Simulation summary

CuFe₂O₄ in C2/c
functional: r2SCAN+rVV10
magnetic moment: 0.14 μ_B/atom
lab value: CuFe2O4 (spinel): saturation moment per atom 0.186 μB

BaLa₂ThO₆ in P2₁/m
functional: r2SCAN meta-GGA
magnetic moment: 0.00 μ_B/atom